compound; symmetry; case; theory; result
Al5CuNiPt2; P3m1; pressurized to 4.5 GPa; DFT (PBEsol); "lattice constant a 3.989 Å; lattice parameter c 10.19 Å; density 7.656 g/cm3; average nearest-neighbor distance 2.434 Å; minimum first-shell coordination distance d_min of Ni 2.355 Å; largest Ni–ligand distance in the first coordination shell 2.932 Å"
Hf2S6Ti; C2/m; -; r2SCAN+D3(BJ); "lattice constant a 18.45 Å; unit-cell parameter b 3.556 Å; lattice parameter c 5.802 Å; density 5.211 g/cm3; average nearest-neighbor distance 2.474 Å; β (conventional cell) 90.08 °"
AuCuHf4; C2/m; under biaxial strain of -1% in the (001) plane; DFT (PBE); "lattice constant a 11.76 Å; unit-cell parameter b 3.187 Å; lattice parameter c 6.494 Å; density 13.81 g/cm3; average nearest-neighbor distance 2.886 Å; minimum first-shell coordination distance d_min of Cu 2.864 Å"
C2SiTa; P3m1; under biaxial strain of -0.5% in the (0001) plane; DFT (PBE); "lattice constant a 3.205 Å; lattice parameter c 16.61 Å; density 7.855 g/cm3; average nearest-neighbor distance 1.967 Å; minimum first-shell coordination distance d_min of Ta 2.044 Å; largest Ta–ligand distance in the first coordination shell 2.169 Å"